compound & symmetry & functional & result \\
\hline
Y₂RhAgC & P4/mmm, No. 123 & r2SCAN & mean Bader basin volume (Y) 15.6 Å³; mean Bader basin volume (Rh) 23.4 Å³; mean Bader basin volume (Ag) 29.2 Å³; mean Bader basin volume (C) 12.7 Å³ \\
WNBr₃ & P1̄, No. 2 & r2SCAN+rVV10 & mean Bader basin volume (W) 12.2 Å³; mean Bader basin volume (N) 15.1 Å³; mean Bader basin volume (Br) 35.8 Å³ \\
AcAlMoO6 & P312 & r2SCAN & mean Bader basin volume (Al) 3.2 Å³; mean Bader basin volume (Ac) 22.2 Å³; mean Bader basin volume (Mo) 8.4 Å³; mean Bader basin volume (O) 14.3 Å³ \\
Ba₂Zn₆In & P3̄m1, No. 164 & r2SCAN & mean Bader basin volume (Ba) 26.8 Å³; mean Bader basin volume (Zn) 20.6 Å³; mean Bader basin volume (In) 30.2 Å³ \\
Y₂Rh₂In₃ & C2/m, No. 12 & r2SCAN & mean Bader basin volume (Y) 16.4 Å³; mean Bader basin volume (Rh) 24.5 Å³; mean Bader basin volume (In) 23.0 Å³ \\
Cu2ZnO4 & P-1 & r2SCAN & mean Bader basin volume (Cu) 8.9 Å³; mean Bader basin volume (Zn) 9.0 Å³; mean Bader basin volume (O) 11.1 Å³ \\
La₄NS₃Cl₃ & P6₃mc, No. 186 & r2SCAN & mean Bader basin volume (La) 20.7 Å³; mean Bader basin volume (N) 14.5 Å³; mean Bader basin volume (S) 28.1 Å³; mean Bader basin volume (Cl) 29.9 Å³ \\
Y₃Rh₉In₃Si₂ & P6̄2m, No. 189 & r2SCAN & mean Bader basin volume (Y) 14.1 Å³; mean Bader basin volume (Rh) 19.5 Å³; mean Bader basin volume (In) 16.2 Å³; mean Bader basin volume (Si) 10.6 Å³ \\
Cs₂TiTe₂S & C2/m, No. 12 & r2SCAN+rVV10 & mean Bader basin volume (Cs) 41.9 Å³; mean Bader basin volume (Ti) 11.7 Å³; mean Bader basin volume (Te) 59.1 Å³; mean Bader basin volume (S) 39.2 Å³ \\
Mo₂Cr₃C₂ & C2/m, No. 12 & r2SCAN & mean Bader basin volume (Mo) 13.7 Å³; mean Bader basin volume (Cr) 9.2 Å³; mean Bader basin volume (C) 9.2 Å³ \\
Li8Pb3 & R-3m & r2SCAN & mean Bader basin volume (Li) 4.1 Å³; mean Bader basin volume (Pb) 58.3 Å³ \\
AgInSbSe₄ & Imma, No. 74 & r2SCAN+rVV10 & mean Bader basin volume (Ag) 23.7 Å³; mean Bader basin volume (In) 16.8 Å³; mean Bader basin volume (Sb) 20.6 Å³; mean Bader basin volume (Se) 30.6 Å³ \\
NpS₂I₂ & C2/m, No. 12 & r2SCAN+rVV10 & mean Bader basin volume (Np) 19.7 Å³; mean Bader basin volume (S) 27.7 Å³; mean Bader basin volume (I) 46.1 Å³ \\
SrCaCuGeSi₂ & Fmmm, No. 69 & r2SCAN & mean Bader basin volume (Sr) 18.9 Å³; mean Bader basin volume (Ca) 14.7 Å³; mean Bader basin volume (Cu) 20.1 Å³; mean Bader basin volume (Ge) 27.6 Å³; mean Bader basin volume (Si) 24.9 Å³ \\
Co6ZnGa5 & Cmmm & r2SCAN & mean Bader basin volume (Co) 11.9 Å³; mean Bader basin volume (Zn) 10.8 Å³; mean Bader basin volume (Ga) 11.5 Å³ \\
Ni₅Pt₆Al & C2/m, No. 12 & r2SCAN & mean Bader basin volume (Ni) 10.0 Å³; mean Bader basin volume (Pt) 17.4 Å³; mean Bader basin volume (Al) 4.7 Å³ \\